{"compound": "BaScTe2F", "space_group": "P4/mmm", "method": "r²SCAN+rVV10", "density-of-states mass of conduction electrons [m_e]": 0.45, "effective density of states in the conduction band at 300 K [per cm³]": 7.7e+18, "energy distance from the lowest conduction band to the next [eV]": 0.64, "hole mass [m_e]": 0.34, "valence-band density-of-states effective mass [m_e]": 0.36, "Nv at 300 K [per cm³]": 5.4e+18}
{"compound": "Co3GaAl2", "space_group": "P4/mmm", "method": "r²SCAN", "⟨V_Bader⟩(Co) [Å^3]": 15.8, "⟨V_Bader⟩(Ga) [Å^3]": 11.5, "⟨V_Bader⟩(Al) [Å^3]": 5.0}
{"compound": "Mn₂BaSe₃", "space_group": "Cmcm", "method": "r²SCAN+rVV10", "volume [Å³ per atom]": 24.7}
{"compound": "Pd₃MgSb", "space_group": "P2/m", "method": "r²SCAN", "nearest-neighbour Pd–Sb distance [Å]": 2.62, "nearest-neighbour Mg–Pd distance [Å]": 2.68, "NN Pd–Pd separation [Å]": 2.72}
{"compound": "CaLa6Y", "space_group": "P4/mmm", "method": "r²SCAN", "ρλ along the worst axis [×10⁻¹⁶ Ω m²]": 54.9}
{"compound": "RuIrGa2", "space_group": "P4/mmm", "method": "r²SCAN", "Ga NQCC (absolute value) [MHz]": 4.17, "maximum gallium nuclear quadrupole resonance (NQR) frequency [MHz]": 2.36}
{"compound": "InAlF4", "space_group": "P4/mmm", "method": "r²SCAN", "energy separation ΔE to the next valence band [eV]": 2.47}
{"compound": "C₂₃H₁₃NO₂", "space_group": "P2₁/m", "method": "r²SCAN+rVV10", "avg. Bader charge (C) [e]": 0.12, "avg. Bader charge (H) [e]": 0.07, "avg. Bader charge (O) [e]": -1.14, "avg. Bader charge (N) [e]": -1.29}